* ordered GeS0.25Se0.75 in Pm, no. 6, uniaxial ε_[001] = +1%, ε⊥ = 0: rev-vdW-DF2 average electron effective mass 0.25 m₀
* Sn2SiGeO8 in Pmmm, no. 47, (001) biaxial strain, ε∥ = +1%, ε⊥ = 0: PBEsol average electron effective mass 0.20 m₀
* Pb2HfZrO6 in Pmm2, no. 25: PBE average electron effective mass 0.33 m₀
* ordered AlTe0.5Se0.5 in R3m, no. 160: LDA (VWN) average electron effective mass 0.34 m₀
* MgH4As2O8 in P-1, no. 2: PBE average electron effective mass 0.55 m₀
* CuP2 in P21/c, +2.4% uniaxial strain along [010]: LDA average electron effective mass 0.70 m₀
* ordered W0.5Mo0.5O3 in P4212, no. 90: PBEsol average electron effective mass 0.20 m₀
* Pb2ScTaO6 in P4/mmm, no. 123, under 8 GPa pressure: r2SCAN (remark: doubtful) average electron effective mass 0.46 m₀
* cubic perovskite CsSnBr3, (001) biaxial strain, ε∥ = +2.4%, ε⊥ = 0: PBEsol average electron effective mass 0.11 m₀
* LaLuV2O8 in I-4m2, no. 119: r2SCAN average electron effective mass 1.23 m₀
* MgCdZnO3 in P3m1, no. 156, -1% isotropic strain within the (11-20) plane: LDA average electron effective mass 0.21 m₀
* Sc2Ti2O7 in C2/m, no. 12, uniaxial strain ε = +1.5% along [100]: PBEsol average electron effective mass 2.74 m₀
* Cu2PbO2 in C2/c, no. 15: revPBE+D3(BJ) average electron effective mass 0.43 m₀
* ordered Cs0.5Rb0.5Br4 in Pc, no. 7: PBE (remark: doubtful) average electron effective mass 4.58 m₀
* GeO2 in P213, no. 198: LDA average electron effective mass 0.45 m₀
* InAl5P6 in Cm, no. 8, uniaxial ε_[010] = -3%, ε⊥ = 0: PBE (remark: doubtful) average electron effective mass 0.35 m₀
* In4Ga3P6As in Cm: PBEsol average electron effective mass 0.06 m₀
* SrCaTi2O6 in I-42m, no. 121, (001) biaxial strain, ε∥ = -3.6%, ε⊥ = 0: PBEsol (remark: doubtful) average electron effective mass 0.88 m₀
* CHf2O6 in C2, no. 5: LDA average electron effective mass 1.59 m₀
* AlBN2 in P3m1, no. 156: PBEsol average electron effective mass 0.49 m₀
* La4Zr3O12 in R-3, no. 148, +1% isotropic strain within the (0001) plane: PBEsol average electron effective mass 1.68 m₀
* Pb6SeTe5 in C2/m, no. 12: GLLB-SC (remark: doubtful) average electron effective mass 0.16 m₀
* PbZnS2 in R-3m, -1.5% biaxial strain in the (0001) plane: rev-vdW-DF2 (remark: doubtful: the gap is so narrow that the bands may be inverted) average electron effective mass 0.28 m₀
* B1 SrS, under 6 GPa pressure: PBE+D3 average electron effective mass 0.42 m₀
* GaTe, atomically thin sheet: optB88-vdW average electron effective mass 0.29 m₀
* ordered Ge0.5Si0.5O2 in P63, no. 173, under 9 GPa pressure: PBEsol average electron effective mass 0.79 m₀
* rock-salt RbBr, under 2 GPa pressure: PBE+SOC average electron effective mass 0.36 m₀
* AlB3N4 in Imm2, no. 44: PBE+D3(BJ) average electron effective mass 0.67 m₀
* HfGeO4 in P-4m2: r2SCAN average electron effective mass 0.29 m₀
* W2TeSe3, sheet: PBEsol (remark: doubtful) average electron effective mass 0.48 m₀
* Sc2Al3BN6 in P3m1: optB88-vdW average electron effective mass 0.69 m₀
* Ga2Al2SbPAs2 in Aem2, no. 39, -3% isotropic strain within the (010) plane: PBEsol (remark: doubtful: the gap is so narrow that the bands may be inverted) average electron effective mass 0.14 m₀